Computed values

crystal	system	method	remark	result
α-cristobalite SiO2(101) surface with a single-silanol density of 4.9 nm⁻²	reaction O-SiMe2(OMe)* + O3 → O-SiMe(OMe)(OOOMe)* (oxidant's insertion; following O-H* + SiMe2(OMe)2 → O-SiMe2(OMe)* + MeOH; the grafted Si is bonded to one O of the surface), slab model with a 1.63 nm² lateral cell	r2SCAN+rVV10	not checked against measurements; a lower path may exist; one determinant describes ozone poorly	energy barrier measured from the adsorbed state 0.98 eV; apparent activation energy (TS relative to the separated reactants) 0.65 eV; energy barrier of the reverse step 3.71 eV; Ea,overall (largest energy increase from any state to a later one) 0.98 eV
Si(100)-(2×1) passivated with one F per dimer atom (two per dimer)	etch step Cl(g) → Cl (on its neighbour Si), with none of the surface's bonds parted (the first reaction of Cl• near the Si-Si back bond of (*Si)2SiF2; once the site has reacted with 1 F2), periodic surface cell, 1.18 nm² in area	r2SCAN+rVV10	this method missed its lab check on barriers; a barrierless path may exist; a lower path may exist; another bond may react more easily; its electronic state is in doubt; semilocal DFT tends to lower or remove radicals' barriers; the etchant has already bound at the start; the path was followed in a higher electronic state; the saddle may be that of another motion	reaction barrier with respect to the path's starting point 0.23 eV